DFT results

Crystal  Space group  System  Theory  Remark  Surface energy [J/m^2]
(10$\bar{1}$0)-oriented Al$_3$FeTi$_2$ surface  No. 194  t$_{film}$ = 13.1 Å  r2SCAN meta-GGA  doubtful: it includes the strain energy of another functional's geometry  1.7